Calculated properties

crystal	symmetry	method	nearest neighbours (Ga–S) [Å]	nearest neighbours (Na–S) [Å]
Na3GaS3	P21/c	r2SCAN	2.24	2.76